DFT results

r2SCAN+rVV10 gives H2O adsorbed on a full inhibitor layer of 1-hexyne (bound by BuCCH + OH* → C6H9* + H2O; 5.0 per nm²) on amorphous HfO2 with 6.7×10¹⁴ OH/cm² (1.19 nm² cell) (remark: one patch of a glass that a learned potential made; the reference surface relaxed to a lower form) a dipole moment change per cell upon adsorption (positive end outward = positive) of 0.04 e Å, an adsorption-energy ZPE correction of 0.11 eV and a molar entropy of adsorption (harmonic) at 250 °C and 1 bar of -156 J/(mol K).